Calculated properties

* P on In's site near the interface of HfO2 on In-terminated InP(001), 3.6 Å into the InP from interface 1, the upper cation-terminated (001) face of InP against HfO2, at a site bonded to 4 P: HSE06 (remark: one site in one model; shallow levels aren't counted; includes a wider rearrangement of the stack; its depth differs with its charge) charge state with minimum formation energy at the InP VBM 2 e, stable charge state at the CBM of InP 0.00 e
* phosphorus on the indium site near the Al<sub>2</sub>O<sub>3</sub>/InP(001) interface (In-terminated InP), 0.9 Å into the InP from interface 1, the upper cation-terminated (001) face of InP against Al2O3, at a site bonded to 3 O + 2 P: HISS (remark: one site in one model; shallow levels aren't counted) charge state with minimum formation energy at the InP VBM 0.00 e, stable charge state at the CBM of InP -1 e